Within optPBE-vdW, Ti₃Ru₂In₃ (P-62m) is found to have a formation energy of -0.30 eV/atom.
Within mBEEF, Ru₆Al₅Pb (Cmmm) (remark: doubtful: it includes the strain energy of another functional's geometry) is found to have a formation energy of -0.55 eV/atom.
Within HSE06, AuPbBi (P3m1) (remark: doubtful: it includes the strain energy of another functional's geometry) is found to have a formation energy of 0.00 eV/atom.
KRb₅Au₂Br₄ (C2/m) was studied in HSE06, where its formation energy equals -1.35 eV/atom.
Ta₂Ir₅Mn (Amm2) was studied in PBEsol, where its formation energy equals -0.58 eV/atom.
TiMoSi₂C₄ (P3m1) was studied in MACE-MPA-0 (machine-learned potential), where its formation energy equals 0.01 eV/atom.
Within r²SCAN-L, Na2LaBiSe4 (P2/m) is found to have a formation energy of -1.39 eV/atom.
Ti4MnAg3 (P4/mmm) was studied in MACE-MPA-0 (machine-learned potential), where its formation energy equals -0.03 eV/atom.
TaNbN2 (Pm) (Pm order with 42% unlike pairs) was studied in PBEsol, where its formation energy equals -1.37 eV/atom.
TaZnPd₆ (P-6m2) was studied in PBEsol, where its formation energy equals -0.43 eV/atom.
Within OFR2, Co3PtCu2 (Amm2) (remark: doubtful: it includes the strain energy of another functional's geometry) is found to have a formation energy of 0.04 eV/atom.
Mn₆Fe₃Co₂Ni (Cc) was studied in MACE-MPA-0 (machine-learned potential), where its formation energy equals 0.03 eV/atom.
Within MS2, Hf2TaNiSi4 (Pmm2) (remark: doubtful: it includes the strain energy of another functional's geometry) is found to have a formation energy of -0.25 eV/atom.
Within LDA, Cd₂SiGeP₃As (P1) is found to have a formation energy of -0.13 eV/atom.
Ti₃Mo₅ (P4/mmm) was studied in PBEsol, where its formation energy equals -0.14 eV/atom.
Within r²SCAN, RhFe₇ (Fm-3m) is found to have a formation energy of 0.05 eV/atom.